DFT results

monoclinic CdNa6Ge2 (010) in C2/m, 10.4 Å thick layer by PBEsol → surface energy 0.4 J/m2
monoclinic NiCuSrF6 in C2 by r2SCAN (remark: doubtful) → mean electron mass 9.23 m_e